{"formula": "loss of one H atom from adsorbed CH2CH to the Ru(10-15) surface, leaving CH2C* and H*", "xc": "optB88-vdW//rev-vdW-DF2", "remark": "not checked against measurements", "reaction energy (each species adsorbed separately) [eV]": -0.68}
{"formula": "Mo(110) whose terrace holds 5.4 Cl atoms per nm²", "case": "etch step *MoCl3 + *Cl → MoCl4(g) (the Mo is an adatom, and takes Cl from the terrace), 1.12 nm² surface cell", "xc": "RPBE//r²SCAN+rVV10", "remark": "not checked against measurements; the open-shell product is less sure", "reaction energy (to the separated products) [eV]": 2.10, "desorption energy of the gaseous product (from its lowest adsorbed form found) [eV]": 2.90}